Calculated properties

[scalar-relativistic r2SCAN] isolated neutral Cr–Nb diatomic system, lowest electronic state found, relative to the separated-atom limit (remark: not checked against measurements): two-body interaction energy at 0.25 Å separation = 10108.4 eV, two-body interaction energy at 0.3 Å separation = 6711.2 eV, two-body interaction energy at 0.35 Å separation = 4465.7 eV, two-body interaction energy at 0.4 Å separation = 3098.4 eV, two-body interaction energy at 0.45 Å separation = 2225.3 eV, two-body interaction energy at 0.5 Å separation = 1631.2 eV
[scalar-relativistic ωB97M-V] an isolated pair of neutral S and Pb atoms, lowest electronic state found, relative to the separate atoms (remark: not checked against measurements): two-body interaction energy at 0.3 Å separation = 7717.5 eV, two-body interaction energy at 0.35 Å separation = 5217.2 eV, two-body interaction energy at 0.4 Å separation = 3637.5 eV, two-body interaction energy at 0.45 Å separation = 2593.3 eV, two-body interaction energy at 0.5 Å separation = 1893.6 eV, two-body interaction energy at 0.6 Å separation = 1078.3 eV